Relaxed structures from a DFT study of an N vacancy near the interface of Al2O3 on Al0.25Ga0.75N(0001)

They can include metastable forms and reference structures, such as a clean host or a free molecule. Learned potentials proposed many of the starting structures, and made any amorphous part.

A periodic cell (Al71Ga56H4N74O79, charge +2, net moment 1 μB), relaxed in r2SCAN:
284
Lattice="11.4785 0 0 -0.4415 11.47 0 -0.3357 -0.4538 23.5157" pbc="T T T"
N 3.475 0.878 0.018
N 5.575 3.175 0.001
N 0.791 10.081 0.05
N 2.536 3.997 0.132
O 7.841 5.453 0.135
N 0.359 1.688 0.193
N 8.749 2.422 0.151
N 10.989 4.817 0.173
N 4.737 6.285 0.168
N 6.941 8.569 0.167
N 3.96 9.342 0.245
N 6.548 0.171 0.292
N 1.753 7.083 0.272
N 10.037 7.833 0.302
N 9.118 10.923 0.301
Al 5.154 1.431 0.728
Ga 2.181 2.173 0.746
Ga 7.335 3.641 0.717
Ga 10.514 3.012 0.79
Ga 4.313 4.47 0.772
Ga 6.5 6.808 0.805
Al 3.494 7.591 0.838
Ga 2.555 10.613 0.766
Ga 10.958 11.337 0.802
Al 8.303 0.716 0.873
Ga 1.268 5.268 0.857
Ga 9.656 6.029 0.859
Ga 0.362 8.352 0.85
Ga 8.68 9.097 0.894
Al 5.678 9.834 0.854
N 8.245 0.686 2.742
N 5.175 1.392 2.655
N 2.156 2.167 2.705
N 10.523 2.971 2.719
N 7.397 3.724 2.669
N 4.324 4.488 2.713
N 6.531 6.789 2.724
N 3.409 7.557 2.719
N 5.672 9.889 2.732
N 2.553 10.663 2.717
N 10.95 11.371 2.739
N 1.254 5.306 2.784
N 9.608 6.011 2.769
N 0.395 8.3 2.784
N 8.731 9.091 2.803
Al 6.51 0.181 3.339
Al 3.445 0.925 3.342
Ga 5.635 3.187 3.333
Ga 0.372 1.689 3.371
Ga 8.742 2.468 3.366
Ga 2.557 3.969 3.365
Ga 10.963 4.744 3.406
Ga 7.832 5.496 3.373
Ga 4.751 6.281 3.364
Al 1.693 7.052 3.389
Ga 10.074 7.817 3.399
Ga 6.962 8.584 3.411
Ga 3.877 9.364 3.35
Ga 0.809 10.113 3.401
Ga 9.169 10.893 3.397
N 6.526 0.177 5.232
N 3.411 0.894 5.25
N 0.318 1.72 5.316
N 8.787 2.476 5.309
N 5.65 3.211 5.274
N 2.552 3.974 5.302
N 10.933 4.706 5.346
N 7.814 5.54 5.308
N 4.801 6.312 5.305
N 1.672 7.038 5.276
N 10.039 7.837 5.334
N 6.994 8.558 5.349
N 3.846 9.385 5.293
N 0.829 10.125 5.339
N 9.175 10.837 5.339
Ga 8.288 0.677 5.93
Ga 5.181 1.424 5.908
Ga 7.419 3.729 5.927
Ga 4.326 4.504 5.902
Ga 9.611 6.025 5.931
Al 6.534 6.804 5.915
Ga 3.435 7.582 5.925
Ga 0.354 8.327 5.947
Al 8.739 9.086 5.936
Ga 5.637 9.867 5.918
Al 2.556 10.629 5.928
Ga -0.085 -0.085 5.968
Ga 2.105 2.187 5.955
Al 10.509 2.956 5.956
Ga 1.232 5.257 5.961
N 4.277 4.494 7.834
N 6.538 6.805 7.795
N 8.758 9.097 7.825
N 2.573 10.605 7.823
N -0.053 -0.053 7.919
N 8.29 0.705 7.882
N 5.167 1.444 7.851
N 2.064 2.226 7.925
N 10.503 2.903 7.86
N 7.444 3.698 7.87
N 1.257 5.225 7.927
N 9.623 6.012 7.864
N 3.438 7.622 7.87
N 0.354 8.315 7.889
N 5.59 9.874 7.861
Ga 5.634 3.234 8.444
Ga 4.763 6.299 8.418
Ga 6.968 8.616 8.441
Ga 6.508 0.19 8.504
Ga 3.402 0.919 8.512
Al 0.335 1.687 8.543
Al 8.754 2.446 8.467
Al 2.578 3.969 8.483
Ga 10.913 4.719 8.509
Ga 7.845 5.523 8.47
Ga 1.684 7.052 8.513
Ga 10.063 7.794 8.509
Al 3.86 9.377 8.476
Ga 0.815 10.095 8.541
Ga 9.199 10.884 8.501
N 8.78 2.465 10.349
N 4.769 6.279 10.335
N 5.609 3.272 10.379
N 2.655 3.981 10.393
N 7.818 5.536 10.414
N 6.942 8.692 10.372
N 3.856 9.413 10.373
N 9.217 10.885 10.444
N 6.466 0.201 10.465
N 3.375 0.889 10.481
N 0.307 1.682 10.491
N 10.881 4.697 10.479
N 1.694 7.028 10.486
N 10.066 7.762 10.454
N 0.855 10.048 10.505
Ga 7.412 3.716 10.914
Ga 1.237 5.2 10.896
Ga 5.131 1.513 11.025
Al 10.462 2.93 11.04
Al 4.385 4.563 10.984
Ga 6.506 6.86 10.952
Ga 3.495 7.595 10.977
Ga 8.75 9.109 10.991
Al 5.602 9.901 10.982
Ga 8.284 0.682 11.065
Ga 2.089 2.226 11.053
Ga 0.343 8.26 11.143
Al 2.556 10.602 11.117
Ga -0.058 -0.182 11.18
Ga 9.545 6.011 11.165
H 8.318 0.693 12.599
O 4.737 4.765 12.747
O 1.158 4.989 12.734
O 6.591 7.321 12.724
O 5.348 9.879 12.724
O 4.746 2.03 12.848
O 7.349 3.383 12.752
O 3.854 7.463 12.787
O 9.058 8.967 12.816
O 10.417 2.982 12.87
O 2.599 10.805 12.921
O 1.875 2.411 12.983
O 9.01 6.115 13.001
O -0.244 10.731 12.989
O 0.235 7.889 13.051
Al 8.148 7.649 13.539
Al 5.697 3.402 13.606
Al 0.535 3.537 13.649
Al 8.776 2.863 13.736
Al 5.314 8.264 13.686
Al 3.971 6.016 13.81
Al 0.841 6.386 13.781
Al 4.185 10.702 13.808
Al 10.565 9.203 13.928
Al 3.328 2.164 13.971
Al 1.131 11.175 14.188
O 8.669 1.296 14.615
O -0.359 5.421 14.642
O 2.393 6.164 14.685
O 6.948 8.552 14.748
O 5.525 0.393 14.799
O 4.124 3.551 14.835
Al 9.339 5.721 14.774
O 5.092 6.752 14.925
O 4.238 9.288 14.862
O 3.06 0.733 15.03
O 0.391 0.817 15.042
O 9.578 7.619 14.982
O 6.672 2.926 15.082
O 9.045 3.962 15.055
O 0.748 9.677 15.136
O 9.459 10.19 15.111
Al 10.125 0.44 15.246
Al 7.023 1.1 15.411
O 0.829 3.364 15.397
O 7.532 5.859 15.524
Al 7.98 9.547 15.823
Al 6.497 7.231 15.999
Al 7.512 4.148 16.15
Al 4.498 0.749 16.323
Al -0.127 4.751 16.336
O 7.252 11.018 16.395
Al 0.475 1.932 16.505
Al 2.345 6.345 16.451
Al 4.014 9.018 16.547
Al 4.342 3.874 16.56
O 10.255 1.262 16.789
O 9.747 5.734 16.839
O 2.494 8.098 16.754
Al 0.978 9.13 16.778
Al 9.624 7.511 16.868
O 6.123 1.342 17.02
O 0.763 6.08 16.993
O 7.968 8.191 16.986
O 3.819 2.285 17.14
O 5.923 4.429 17.188
O 5.294 7.935 17.226
O 3.305 5.131 17.329
O 10.8 8.778 17.313
O 3.934 10.663 17.285
O -0.246 3.391 17.543
O 8.472 3.743 17.673
Al 7.137 0.288 17.907
O 1.442 1.276 17.95
Al 9.574 2.401 17.944
O 1.568 9.811 18.372
Al 9.102 5.297 18.538
Al 2.944 2.103 18.614
O 8.42 1.149 18.667
O 9.701 7.165 18.917
Al 5.069 7.585 18.948
Al 5.924 4.548 18.957
Al 10.224 9.172 18.995
Al 1.457 -0.132 19.124
O 5.87 10.733 19.103
O 2.08 3.567 19.175
Al 2.944 5.194 19.234
O 8.634 10.048 19.207
Al 4.041 10.589 19.18
O -0.686 10.91 19.201
Al 0.223 3.401 19.336
O 3.753 8.746 19.27
O 3.315 0.536 19.445
O 10.668 4.898 19.449
O 4.692 5.912 19.381
O 1.736 6.56 19.406
Al 9.788 0.395 19.542
O 10.519 2.074 19.495
Al 1.961 8.368 19.528
O 7.507 5.108 19.579
O 4.948 3.304 19.719
Al -0.149 6.595 19.664
Al 7.068 9.599 19.715
O 6.525 7.976 19.791
O 0.134 8.439 19.946
O 1.536 -0.343 21.031
O 0.582 3.555 21.214
O 3.09 4.991 21.175
O 3.969 10.589 21.178
O 9.17 0.562 21.275
O 2.056 8.615 21.346
O 6.929 2.971 21.404
Al 7.644 4.85 21.385
O 3.402 2.179 21.457
Al 5.145 2.871 21.46
O 9.156 3.853 21.504
O 10.894 6.328 21.463
O 7.21 9.636 21.491
Al 3.13 0.373 21.56
O 8.016 6.699 21.646
O 4.813 7.617 21.581
O 9.979 9.177 21.585
Al 0.455 9.496 21.619
Al 6.645 7.92 21.726
Al 8.483 2.188 21.8
Al 2.254 3.537 21.775
Al 10.733 4.553 21.804
Al 4.462 5.886 21.8
Al 3.671 8.975 21.896
Al 9.616 7.426 21.982
Al 8.713 10.393 21.998
H 0.03 1.216 22.686
H 6.231 -0.359 22.785
H 1.368 6.645 22.768

A periodic cell (Al71Ga56H4N74O79, charge -1), relaxed in r2SCAN:
284
Lattice="11.4785 0 0 -0.4415 11.47 0 -0.3357 -0.4538 23.5157" pbc="T T T"
N 3.502 0.908 0.026
N 5.621 3.225 0.035
N 8.783 2.283 0.117
N 2.543 4.03 0.142
N 0.795 10.091 0.067
N 0.372 1.691 0.219
N 10.897 4.809 0.15
N 6.881 8.742 0.169
N 6.52 0.211 0.337
N 4.79 6.327 0.277
N 1.748 7.085 0.293
N 10.014 7.809 0.344
N 3.928 9.343 0.272
N 9.13 10.896 0.342
Al 5.188 1.514 0.738
Ga 2.187 2.204 0.732
Ga 7.531 3.794 0.663
Ga 10.455 3.021 0.755
Ga 4.364 4.499 0.796
Ga 1.173 5.267 0.813
Ga 9.104 5.944 0.849
Ga 0.32 8.328 0.849
Ga 2.55 10.64 0.767
Ga 10.955 11.346 0.816
Al 8.292 0.686 0.889
Ga 6.717 6.889 0.9
Al 3.504 7.578 0.875
Ga 8.655 9.069 0.905
Al 5.631 9.899 0.877
N 5.148 1.413 2.685
N 2.134 2.18 2.712
N 10.489 2.967 2.717
N 7.366 3.726 2.745
N 2.527 10.681 2.732
N 8.224 0.684 2.773
N 4.291 4.504 2.757
N 1.206 5.312 2.771
N 9.541 6.005 2.807
N 3.358 7.576 2.758
N 0.357 8.308 2.8
N 8.69 9.1 2.833
N 5.627 9.922 2.769
N 10.932 11.378 2.763
N 6.449 6.847 2.876
Al 6.481 0.207 3.35
Al 3.423 0.944 3.34
Ga 5.618 3.207 3.338
Ga 2.52 3.989 3.345
Ga 0.343 1.708 3.353
Ga 8.708 2.484 3.364
Ga 10.899 4.758 3.36
Ga 7.768 5.513 3.409
Ga 4.702 6.302 3.391
Al 1.644 7.053 3.379
Ga 10.023 7.793 3.366
Ga 6.919 8.616 3.45
Ga 3.843 9.377 3.359
Ga 0.783 10.113 3.395
Ga 9.146 10.893 3.395
N 6.5 0.191 5.256
N 3.385 0.9 5.263
N 0.294 1.726 5.321
N 8.766 2.476 5.336
N 5.614 3.22 5.309
N 2.518 3.981 5.307
N 10.903 4.708 5.345
N 1.637 7.042 5.284
N 10.008 7.842 5.34
N 3.817 9.394 5.317
N 0.805 10.129 5.349
N 7.777 5.548 5.368
N 4.752 6.319 5.357
N 6.967 8.586 5.403
N 9.155 10.843 5.357
Ga 8.269 0.684 5.93
Ga 5.153 1.437 5.91
Ga 2.078 2.196 5.942
Al 10.487 2.963 5.947
Ga 7.392 3.731 5.926
Ga 4.29 4.51 5.905
Ga 1.193 5.258 5.945
Ga 9.583 6.028 5.918
Al 6.498 6.819 5.92
Ga 3.396 7.59 5.928
Ga 0.317 8.329 5.932
Al 8.718 9.092 5.941
Ga 5.608 9.883 5.929
Al 2.528 10.637 5.927
Ga 11.371 -0.077 5.958
N 4.254 4.497 7.849
N 6.514 6.815 7.815
N 8.742 9.102 7.842
N 2.551 10.609 7.832
N -0.071 -0.049 7.923
N 8.273 0.706 7.895
N 5.146 1.445 7.866
N 2.045 2.229 7.927
N 10.488 2.906 7.865
N 7.425 3.697 7.888
N 1.238 5.228 7.932
N 9.606 6.014 7.871
N 3.413 7.63 7.886
N 0.332 8.318 7.89
N 5.567 9.883 7.881
Ga 5.614 3.237 8.44
Ga 4.74 6.303 8.416
Ga 6.948 8.624 8.443
Ga 6.491 0.196 8.506
Ga 3.381 0.923 8.508
Al 0.32 1.689 8.538
Al 8.739 2.449 8.462
Al 2.558 3.97 8.477
Ga 10.895 4.722 8.501
Ga 7.825 5.527 8.461
Ga 1.662 7.055 8.505
Ga 10.045 7.794 8.505
Al 3.84 9.383 8.477
Ga 0.793 10.096 8.533
Ga 9.184 10.887 8.503
N 8.775 2.466 10.348
N 4.758 6.279 10.34
N 5.595 3.268 10.38
N 2.647 3.976 10.389
N 7.805 5.537 10.417
N 6.93 8.699 10.382
N 3.848 9.416 10.376
N 6.457 0.205 10.472
N 3.36 0.886 10.481
N 0.298 1.677 10.49
N 10.872 4.696 10.48
N 1.687 7.029 10.483
N 10.055 7.76 10.456
N 0.843 10.044 10.503
N 9.207 10.885 10.455
Ga 7.4 3.715 10.905
Ga 1.232 5.199 10.88
Ga 5.118 1.508 11.019
Al 10.457 2.927 11.037
Al 4.376 4.56 10.982
Ga 6.496 6.864 10.954
Ga 3.487 7.598 10.974
Ga 8.74 9.107 10.999
Al 5.589 9.909 10.995
Ga 8.275 0.688 11.064
Ga 2.078 2.225 11.055
Ga 0.333 8.255 11.141
Al 2.545 10.597 11.111
Ga -0.066 -0.187 11.186
Ga 9.535 6.007 11.163
H 8.313 0.709 12.599
O 7.338 3.353 12.736
O 4.745 4.754 12.747
O 1.196 4.983 12.71
O 6.596 7.333 12.726
O 5.335 9.907 12.737
O 4.738 1.995 12.844
O 3.876 7.48 12.779
O 9.065 8.955 12.821
O 10.42 2.962 12.862
O 2.589 10.774 12.907
O 1.873 2.407 12.977
O 9.011 6.105 12.999
O 0.243 7.865 13.044
O -0.247 10.711 12.991
Al 8.158 7.635 13.547
Al 5.693 3.363 13.607
Al 8.767 2.824 13.723
Al 0.527 3.561 13.656
Al 5.325 8.293 13.697
Al 4.004 6.031 13.794
Al 0.861 6.365 13.772
Al 4.164 10.737 13.845
Al 10.575 9.168 13.947
Al 3.318 2.14 13.972
Al 1.149 11.135 14.178
O 8.71 1.268 14.628
O -0.338 5.322 14.569
O 2.424 6.165 14.65
O 6.976 8.558 14.748
O 5.563 0.387 14.828
O 4.139 3.509 14.819
Al 9.361 5.692 14.776
O 5.112 6.769 14.918
O 4.25 9.301 14.874
O 3.121 0.666 14.991
O 9.029 3.944 15.009
O 9.636 7.6 14.965
O 0.463 0.793 15.05
O 6.696 2.883 15.058
O 0.772 9.636 15.118
O 9.489 10.184 15.117
Al 10.192 0.435 15.253
Al 7.063 1.072 15.442
O 0.902 3.34 15.386
O 7.54 5.846 15.506
Al 8.013 9.541 15.841
Al 6.527 7.228 16.004
Al 7.51 4.119 16.126
Al -0.065 4.728 16.307
Al 4.533 0.749 16.368
Al 2.378 6.355 16.421
O 7.277 11.002 16.414
Al 4.319 3.846 16.548
Al 0.585 1.913 16.551
Al 4.054 9.03 16.57
O 9.781 5.692 16.746
O 2.54 8.1 16.738
O 10.341 1.261 16.778
Al 1.018 9.118 16.775
O 0.754 6.152 16.852
Al 9.682 7.482 16.879
O 6.172 1.337 17.048
O 8.01 8.152 16.956
O 3.827 2.259 17.141
O 5.92 4.397 17.136
O 5.34 7.949 17.224
O 3.271 5.099 17.274
O 10.831 8.789 17.284
O 3.976 10.66 17.309
O -0.173 3.396 17.525
O 8.52 3.688 17.601
Al 7.182 0.281 17.945
Al 9.64 2.376 17.935
O 1.532 1.306 17.985
Al 9.137 5.25 18.436
O 1.59 9.804 18.366
O 8.509 1.113 18.64
Al 3.3 2.242 18.839
O 9.731 7.107 18.809
Al 5.86 4.54 18.918
Al 5.09 7.583 18.952
Al 10.296 9.21 18.963
Al 1.544 -0.086 19.109
O 8.693 10.012 19.142
O 5.925 10.686 19.097
O 2.123 3.594 19.216
O 4.678 5.911 19.249
Al 4.105 10.566 19.239
O -0.613 10.919 19.188
Al 0.286 3.39 19.337
Al 2.958 5.215 19.276
O 3.76 8.725 19.258
O 10.66 4.861 19.392
O 7.513 5.152 19.379
O 1.71 6.545 19.365
O 3.425 0.529 19.474
O 10.579 2.071 19.473
O 4.808 3.226 19.525
Al 1.959 8.355 19.531
Al 9.866 0.391 19.556
Al -0.182 6.564 19.677
Al 7.144 9.575 19.713
O 6.527 7.98 19.814
O 0.129 8.406 19.927
O 1.6 -0.349 21.022
O 6.729 2.005 21.172
O 0.555 3.594 21.214
O 3.132 5.033 21.198
Al 7.628 5.041 21.155
O 3.987 10.522 21.199
O 9.304 0.503 21.265
O 2.05 8.584 21.345
O 3.416 2.218 21.419
O 8.92 3.801 21.419
O 10.785 6.264 21.424
Al 5.266 2.876 21.483
O 5.897 4.717 21.479
O 7.283 9.649 21.47
Al 3.193 0.386 21.571
O 4.819 7.554 21.59
O 10.022 9.162 21.601
Al 0.474 9.511 21.644
O 7.987 6.742 21.651
Al 8.332 2.014 21.779
Al 2.255 3.578 21.781
Al 10.587 4.47 21.812
Al 6.616 7.995 21.797
Al 4.535 5.816 21.947
Al 3.668 8.917 21.929
Al 8.769 10.383 22.044
Al 9.618 7.42 22.056
H 0.019 1.214 22.713
H 6.219 -0.28 22.828
H 1.385 6.656 22.788

A periodic cell (Al71Ga56H4N74O79, charge +2, net moment 1 μB), relaxed in r2SCAN:
284
Lattice="11.4785 0 0 -0.4415 11.47 0 -0.3357 -0.4538 23.5157" pbc="T T T"
N 3.523 0.908 0.002
N 5.633 3.214 0.016
N 10.929 4.783 0.017
N 2.556 4.007 0.063
N 4.779 6.305 0.147
N 0.838 10.094 0.075
N 0.378 1.68 0.185
N 8.745 2.419 0.176
N 3.996 9.337 0.24
N 6.559 0.174 0.335
N 1.768 7.084 0.263
O 7.866 5.528 0.399
N 10.057 7.836 0.37
N 6.964 8.587 0.355
N 9.126 10.909 0.361
Al 5.202 1.482 0.727
Ga 2.201 2.193 0.711
Ga 10.514 3.005 0.743
Ga 7.367 3.696 0.74
Ga 4.341 4.483 0.739
Ga 1.239 5.253 0.76
Al 3.521 7.574 0.827
Ga 2.602 10.637 0.764
Ga 10.986 11.344 0.819
Al 8.304 0.718 0.916
Ga 9.662 6.003 0.862
Ga 6.506 6.775 0.902
Ga 0.407 8.358 0.878
Al 5.67 9.869 0.929
Ga 8.731 9.103 1.001
N 5.188 1.408 2.665
N 2.171 2.175 2.681
N 10.535 2.976 2.693
N 7.413 3.724 2.707
N 4.33 4.501 2.699
N 1.25 5.303 2.718
N 3.42 7.561 2.715
N 2.574 10.674 2.717
N 8.258 0.686 2.78
N 9.646 6.013 2.789
N 6.527 6.803 2.808
N 0.416 8.311 2.803
N 5.67 9.907 2.789
N 10.966 11.375 2.754
N 8.751 9.093 2.885
Al 3.459 0.941 3.336
Ga 5.643 3.204 3.333
Ga 2.562 3.98 3.33
Al 6.514 0.202 3.368
Ga 0.386 1.704 3.356
Ga 8.759 2.478 3.373
Ga 10.981 4.739 3.399
Ga 7.857 5.5 3.382
Ga 4.747 6.281 3.387
Al 1.703 7.041 3.369
Ga 10.102 7.805 3.427
Ga 3.875 9.364 3.369
Ga 0.83 10.124 3.407
Ga 9.188 10.906 3.431
Ga 6.963 8.595 3.454
N 3.415 0.899 5.25
N 6.529 0.187 5.258
N 0.325 1.723 5.309
N 8.798 2.479 5.32
N 5.651 3.219 5.281
N 2.554 3.978 5.281
N 10.945 4.702 5.346
N 7.826 5.545 5.324
N 4.797 6.313 5.327
N 1.677 7.031 5.265
N 3.845 9.386 5.309
N 0.838 10.128 5.346
N 10.052 7.837 5.359
N 6.998 8.568 5.386
N 9.186 10.845 5.368
Ga 8.294 0.685 5.942
Ga 5.18 1.435 5.912
Ga 2.108 2.195 5.944
Ga 7.423 3.732 5.923
Ga 4.323 4.504 5.901
Ga 9.622 6.021 5.935
Al 6.538 6.805 5.919
Ga 3.433 7.581 5.93
Ga 0.368 8.327 5.947
Al 8.748 9.089 5.948
Ga 5.637 9.875 5.931
Al 2.56 10.637 5.933
Ga -0.073 -0.078 5.973
Al 10.518 2.955 5.956
Ga 1.238 5.254 5.955
N 4.271 4.491 7.837
N 6.536 6.804 7.8
N 8.761 9.099 7.838
N 2.571 10.608 7.83
N -0.049 -0.051 7.928
N 8.29 0.706 7.894
N 5.162 1.446 7.858
N 2.062 2.228 7.922
N 10.504 2.9 7.862
N 7.442 3.694 7.87
N 1.258 5.223 7.926
N 9.626 6.008 7.87
N 3.434 7.623 7.877
N 0.359 8.316 7.893
N 5.587 9.876 7.874
Ga 5.632 3.234 8.442
Ga 4.76 6.295 8.412
Ga 6.968 8.615 8.435
Ga 6.506 0.194 8.505
Ga 3.398 0.922 8.513
Al 0.336 1.689 8.546
Al 8.753 2.448 8.467
Al 2.574 3.966 8.483
Ga 10.915 4.713 8.503
Ga 7.842 5.518 8.457
Ga 1.682 7.047 8.512
Ga 10.066 7.793 8.501
Al 3.857 9.379 8.476
Ga 0.815 10.095 8.543
Ga 9.201 10.888 8.503
N 4.763 6.273 10.33
N 8.773 2.467 10.35
N 5.601 3.267 10.379
N 2.645 3.976 10.396
N 7.807 5.529 10.401
N 10.062 7.76 10.449
N 6.941 8.69 10.369
N 3.851 9.413 10.375
N 6.46 0.203 10.469
N 3.363 0.888 10.485
N 0.301 1.682 10.499
N 10.875 4.688 10.475
N 1.687 7.02 10.489
N 0.848 10.045 10.514
N 9.213 10.887 10.451
Ga 7.402 3.713 10.914
Ga 1.228 5.192 10.896
Ga 6.501 6.856 10.933
Ga 5.121 1.51 11.023
Al 10.451 2.925 11.046
Al 4.375 4.556 10.976
Ga 3.49 7.592 10.961
Ga 8.748 9.108 10.98
Al 5.601 9.9 10.97
Ga 8.277 0.686 11.061
Ga 2.081 2.226 11.064
Ga 9.538 6.002 11.123
Ga 0.338 8.253 11.135
Al 2.55 10.601 11.116
Ga -0.063 -0.179 11.179
H 8.315 0.712 12.597
O 4.705 4.741 12.745
O 1.121 4.974 12.732
O 6.587 7.317 12.708
O 5.363 9.875 12.715
O 4.72 2.016 12.848
O 7.328 3.375 12.754
O 3.854 7.458 12.767
O 9.059 8.97 12.814
O 10.39 2.959 12.883
O 2.592 10.801 12.925
O 1.854 2.412 12.999
O 8.976 6.098 12.954
O -0.256 10.741 13.003
O 0.217 7.882 13.053
Al 8.143 7.648 13.51
Al 5.669 3.384 13.606
Al 8.739 2.819 13.748
Al 0.502 3.527 13.663
Al 5.306 8.249 13.66
Al 3.951 6.007 13.781
Al 0.802 6.368 13.778
Al 4.189 10.694 13.786
Al 10.573 9.209 13.905
Al 3.31 2.16 13.984
Al 1.138 11.166 14.199
O 8.655 1.248 14.63
O -0.409 5.366 14.616
O 2.376 6.167 14.643
Al 9.283 5.645 14.676
O 5.482 0.385 14.802
O 6.956 8.514 14.751
O 4.226 9.27 14.818
O 4.122 3.52 14.867
O 5.087 6.721 14.89
O 9.57 7.541 14.938
O 3.022 0.737 15.047
O 0.408 0.8 15.06
O 6.657 2.888 15.061
O 9.011 3.925 15.07
O 0.724 9.663 15.148
O 9.453 10.146 15.14
Al 10.139 0.407 15.226
Al 6.99 1.068 15.404
O 0.799 3.354 15.426
O 7.535 5.813 15.532
Al 7.95 9.525 15.84
Al 6.473 7.175 15.961
Al 7.421 4.098 16.171
Al 4.44 0.771 16.339
Al -0.127 4.744 16.326
Al 2.342 6.356 16.404
O 7.185 10.974 16.391
Al 0.484 1.924 16.528
Al 4.001 9.039 16.498
Al 4.314 3.851 16.613
Al 9.636 7.48 16.739
O 2.5 8.104 16.743
O 10.28 1.232 16.761
Al 0.971 9.103 16.787
O 0.729 6.14 16.868
O 6.095 1.347 17.007
O 9.758 5.721 16.96
O 8.005 8.147 16.994
O 5.289 7.958 17.146
O 3.746 2.258 17.194
O 5.898 4.409 17.253
O 3.251 5.141 17.294
O 3.917 10.656 17.263
O 10.806 8.669 17.354
O -0.315 3.45 17.601
O 8.413 3.508 17.625
Al 7.073 0.273 17.893
Al 9.545 2.227 17.959
O 1.235 1.459 18.174
Al 9.178 4.892 18.406
O 1.557 9.841 18.363
O 8.443 0.964 18.652
Al 5.026 7.606 18.841
Al 3.498 2.283 18.956
Al 10.258 9.18 19.022
Al 1.479 -0.064 19.132
O 7.594 5.426 19.13
O 5.811 10.732 19.087
Al 0.466 2.984 19.219
O 2.238 3.577 19.215
Al 5.909 4.594 19.153
Al 2.897 5.266 19.221
O 9.613 7.342 19.188
Al 4 10.577 19.166
O -0.669 10.889 19.179
O 4.639 5.968 19.276
O 1.644 6.575 19.35
O 3.74 8.734 19.253
O 3.341 0.533 19.408
O 8.641 9.966 19.355
O 10.445 2.021 19.512
O 4.987 3.099 19.505
O 6.596 8.049 19.534
Al 1.938 8.378 19.531
Al 9.801 0.313 19.61
O 10.491 4.876 19.63
Al 7.986 6.993 19.731
Al -0.186 6.59 19.77
Al 7.011 9.738 19.816
O 0.151 8.452 19.984
O 1.58 -0.317 21.027
O 0.613 3.436 21.104
O 6.801 1.93 21.226
O 5.807 4.681 21.21
O 3.052 5.107 21.151
O 3.971 10.556 21.154
O 9.298 0.436 21.334
O 3.478 2.219 21.347
O 2.09 8.598 21.347
Al 5.38 2.906 21.415
O -0.567 6.302 21.526
O 8.075 7.141 21.492
Al 3.197 0.403 21.558
Al 10.668 4.43 21.567
O 4.955 7.618 21.556
O 7.124 9.695 21.568
Al 2.3 3.572 21.685
O 10.066 9.205 21.674
Al 0.511 9.534 21.651
Al 8.39 1.935 21.811
Al 4.57 5.803 21.764
Al 3.713 8.947 21.89
Al 9.731 7.479 22.082
Al 6.632 8.05 22.059
Al 8.74 10.328 22.069
H 0.035 1.202 22.679
H 6.253 -0.303 22.826
H 1.392 6.667 22.759
